Formula  System  Theory  Remark  Core-level C 1s binding energy (from the vacuum level of the adsorbate-free surface, calibrated to one measured line) [eV]
low-cristobalite SiO2 (101) facet carrying trimethylsilyloxy groups at 2.4/nm² and OH at 2.4/nm²  C atom (in a molecule with no bond to the surface; bonded to H, O and 2 C) of intact adsorbed iPrOH, θ = 0.61 nm⁻²  r²SCAN ΔSCF on r²SCAN+rVV10 geometries  its lab check passed, but had no case like this; one of several forms of this termination  291.34